First-principles data

1. SiO<sub>2</sub>(101) (α-cristobalite, 4.9 single silanols/nm²), band of the antisymmetric N-C stretch of CH3 bonded to N (mixed with the rock of CH3 bonded to N; 2 modes per cell) at the reacting site after the step O-SiMe3* + Sn(NMe2)4 → O-Sn(NMe2)3* + SiMe3(NMe2) (earlier: SiMe3(NMe2) binds at O-H and loses NMe2 as HNMe2), 1.6 nm² supercell: rev-vdW-DF2 (remark: such values missed their lab check in r2SCAN+rVV10; the product may have lower forms) intensity-weighted band center in the harmonic approximation 1162 cm⁻¹